Task: estimate the DFT-PBEsol result for RePt<sub>8</sub> intermetallic (I4/mmm, no. 139).
Answer: average DOS within approximately ±0.2 eV of the Fermi level 1.249 states/eV per atom, arithmetic mean of the Voigt and Reuss shear moduli 94.10 GPa, VRH Young's modulus 255.4 GPa, elastic modulus C<sub>11</sub> 413.5 GPa, elastic modulus C<sub>12</sub> 223.0 GPa and elastic modulus C<sub>13</sub> 251.9 GPa

Q: What does DFT (LDA) give for HfAuCuIn intermetallic (F-43m, no. 216) (lattice fixed to that of HfPdCuIn)?
A: The average DOS within approximately ±0.2 eV of the Fermi level is 0.310 states/eV per atom and the average electron speed at the Fermi level is 7.378 10⁵ m/s.

Task: estimate the PBEsol+SOC result for Mn<sub>3</sub>HgSe<sub>2</sub>Te<sub>2</sub> (P3m1, no. 156) (remark: not the ground state).
Answer: average DOS within approximately ±0.2 eV of the Fermi level 0.290 states/eV per atom, largest atomic spin magnetic moment 4.360 μB and magnitude of the largest atomic orbital magnetic moment 0.026 μB

Task: estimate the OFR2 result for ZnRh<sub>2</sub> intermetallic (Fd-3m, no. 227).
Answer: average DOS within approximately ±0.2 eV of the Fermi level 1.097 states/eV per atom

Task: estimate the r²SCAN+rVV10 result for orthorhombic nickel germanide (Pnma, no. 62) (uniaxial strain ε = -1.5% along [010]).
Answer: average DOS within approximately ±0.2 eV of the Fermi level 0.300 states/eV per atom and uniaxial stress (tension positive) -1.067 GPa

Task: estimate the rVV10 result for TaZn<sub>2</sub> intermetallic (Immm, no. 71) (lattice fixed to that of TaPd<sub>2</sub>).
Answer: average DOS within approximately ±0.2 eV of the Fermi level 0.983 states/eV per atom and average electron speed at the Fermi level 3.184 10⁵ m/s

Q: What does DFT (LDA) give for ScTiIrGa intermetallic (P4mm, no. 99)?
A: The average DOS within approximately ±0.2 eV of the Fermi level is 0.903 states/eV per atom and the average electron speed at the Fermi level is 2.258 10⁵ m/s.

Q: What does TM give for the silver zinc lead telluride Ag<sub>2</sub>ZnPbTe<sub>4</sub> (I-42m, no. 121) (at a pressure of 2 GPa)?
A: The average DOS within approximately ±0.2 eV of the Fermi level is 0.302 states/eV per atom.

Task: estimate the DFT-PBEsol result for orthorhombic nickel monosilicide (Pnma, no. 62) (biaxial ε<sub>∥</sub> = +1%, (100) plane) (remark: doubtful).
Answer: average DOS within approximately ±0.2 eV of the Fermi level 0.248 states/eV per atom

Q: What does r²SCAN-L give for LiAg2Si (Fm-3m) (on the lattice of LiCu2Si)?
A: The average DOS within approximately ±0.2 eV of the Fermi level is 0.197 states/eV per atom and the average electron speed at the Fermi level is 12.20 10⁵ m/s.

Task: estimate the WC result for Ti<sub>2</sub>VBi intermetallic (P4/mmm, no. 123).
Answer: average DOS within approximately ±0.2 eV of the Fermi level 0.928 states/eV per atom and average electron speed at the Fermi level 2.806 10⁵ m/s

Q: What does WC give for VNi6Bi (P4/mmm) (-2% biaxial strain in the (001) plane) (remark: doubtful: the average over energy may be far from the value at the Fermi level itself, and can even change the other way)?
A: The average DOS within approximately ±0.2 eV of the Fermi level is 0.801 states/eV per atom.

Q: What does WC give for CuMo<sub>5</sub> intermetallic (Cmmm, no. 65)?
A: The average DOS within approximately ±0.2 eV of the Fermi level is 1.094 states/eV per atom.

Q: What does BEEF-vdW give for the lanthanum zinc germanide LaZnGe<sub>3</sub> (I-4m2, no. 119)?
A: The average DOS within approximately ±0.2 eV of the Fermi level is 0.486 states/eV per atom.

Task: estimate the DFT (r2SCAN) result for TaNb3AsBi3 (Pmm2) (-1.2% uniaxial strain along [010]).
Answer: average DOS within approximately ±0.2 eV of the Fermi level 0.254 states/eV per atom, total energy per atom referenced to zero strain 1.044 meV per atom and uniaxial stress (tension positive) -1.310 GPa

Q: What does mBEEF give for La<sub>4</sub>RuCu intermetallic (Cmmm, no. 65)?
A: The average DOS within approximately ±0.2 eV of the Fermi level is 1.147 states/eV per atom.

Task: estimate the DFT (r2SCAN) result for TaPt2 (Immm) (+3.6% shear strain between [100] and [010]).
Answer: average DOS within approximately ±0.2 eV of the Fermi level 0.499 states/eV per atom, average electron speed at the Fermi level 6.321 10⁵ m/s, total energy per atom referenced to zero strain 9.862 meV per atom and shearing stress 5.567 GPa

Task: estimate the HSE12s result for MgScInAl intermetallic (Pmmm, no. 47).
Answer: average DOS within approximately ±0.2 eV of the Fermi level 0.262 states/eV per atom, average electron speed at the Fermi level 8.612 10⁵ m/s, arithmetic mean of the Voigt and Reuss shear moduli 54.11 GPa, VRH Young's modulus 128.6 GPa, Voigt-Reuss-Hill Poisson ratio ν<sub>VRH</sub> 0.189 and aggregate compressional wave velocity V<sub>P</sub> 5.718 km/s

Q: What does LDA (VWN) give for MgZrRu<sub>4</sub> intermetallic (F-43m, no. 216)?
A: The average DOS within approximately ±0.2 eV of the Fermi level is 1.182 states/eV per atom.

Task: estimate the hybrid DFT (HSE06) result for YIn3 (I4/mmm).
Answer: average DOS within approximately ±0.2 eV of the Fermi level 0.440 states/eV per atom and average electron speed at the Fermi level 8.832 10⁵ m/s

Q: What does mBEEF give for Sc2HfZn (P4/mmm)?
A: The average DOS within approximately ±0.2 eV of the Fermi level is 0.931 states/eV per atom and the average electron speed at the Fermi level is 2.383 10⁵ m/s.

Task: estimate the AM05 result for HfTiWSi6 (P2).
Answer: average DOS within approximately ±0.2 eV of the Fermi level 0.253 states/eV per atom

Task: estimate the hybrid DFT (HSE06) result for the lead germanide Pb<sub>2</sub>Ge<sub>3</sub> (R-3m, no. 166) (lattice fixed to that of Sn<sub>2</sub>Ge<sub>3</sub>).
Answer: average DOS within approximately ±0.2 eV of the Fermi level 0.139 states/eV per atom

Task: estimate the LAK result for NaCl-type lanthanum monoxide.
Answer: average DOS within approximately ±0.2 eV of the Fermi level 0.517 states/eV per atom and average electron speed at the Fermi level 6.969 10⁵ m/s